DFT results

Calculations on Y2MgFe3 [R-3m] with DFT-r2SCAN yield a calculated density of 5.48 g/cm3, a cohesive energy (E_coh) of 3.85 eV/atom and an electronic density of states at the Fermi level N(E_F) of 0.509 per eV per atom.
With DFT-PBE, we obtain for ZnCa2Sb2 [#72] an E_form of -0.79 eV/atom.
With DFT-r2SCAN, we obtain for Fe3LiO5 [#4] an E_form of -1.69 eV/atom.
Calculations on OsKO4 [#82] with DFT-r2SCAN (remark: the magnetic order is undecided) yield a net spin moment of 0.17 Bohr magnetons per atom.
Calculations on SbSeI [#62] with r2SCAN with spin-orbit coupling yield a r2SCAN spin splitting at the valence band maximum of 0.000 meV, a r2SCAN-calculated Rashba SOC parameter α of the VB edge of 0.00 eV Å, a r²SCAN spin-splitting energy ΔE at the CBM of 0.000 meV, a Rashba parameter at the conduction band minimum (r2SCAN) of 0.00 eV Å and a valley splitting at the valence band maximum (r2SCAN) of 0.000 meV.
With DFT-r2SCAN, we obtain for UPaO5 [#51] a calculated density of 8.09 g/cm3 and a cohesive energy (E_coh) of 7.39 eV/atom.
With PBEsol+U+V (U and V by linear response), we obtain for CrCoAgS3 [#156] (element: Co) a largest atomic magnetic moment from PBEsol+U+V of 3.07 Bohr magnetons.
Calculations on RhCaAs [#198] with DFT-r2SCAN yield a mean atomic volume of 21.5 Å³ per atom.
Calculations on AcHfF7 [R3] with DFT-HSE06 yield a calculated minimum direct band gap of 9.69 eV.
Calculations on Zn4Pd3 [#139] with DFT-r2SCAN yield a mean atomic volume of 13.9 Å³ per atom.
Calculations on AgTe3I [Pma2] with r2SCAN+rVV10 yield a net spin moment of 0.00 Bohr magnetons per atom.
With DFT-r2SCAN, we obtain for Pt2Si [#225] a net spin moment of 0.00 Bohr magnetons per atom.
With DFT-r2SCAN, we obtain for AlZnCsSb2 [#119] a calculated bandgap of 0.00 eV.
Calculations on hexagonal U3O8 with DFT-r2SCAN yield a net spin moment of 0.00 Bohr magnetons per atom.
With DFT-r2SCAN, we obtain for MoLiCsO4 [#82] an E_form of -2.26 eV/atom.
Calculations on Na3CO2I3 [#12] with DFT-PBE yield a mean atomic volume of 30.6 Å³ per atom.